Calculated properties

Task: estimate the PBEsol ΔSCF on r2SCAN+rVV10 geometries result for a C atom (in C12H31MoN4; bonded to 3 H and N; one of 4 alike) of reacted Mo(NtBu)2(NMe2)2 (turned into C12H31MoN4 (with H from the slab, on O)) on non-crystalline SiO2 carrying 4.1 OH per nm² of surface (areal coverage of 0.34 per square nanometer) (remark: not checked against measurements; one small patch, and a learned potential made the glass; the surface is metastable, as it has a lower form; other products may be lower).
Answer: core-level C 1s binding-energy shift (relative to C bonded to 3 H and N in gaseous Mo(NtBu)2(NMe2)2) -0.05 eV